First-principles data

* PbCrSeO6 (C2): r²SCAN calculated E_gap 0.79 eV
* Cu2ZrF8 (I222): HSE06 calculated E_gap 5.44 eV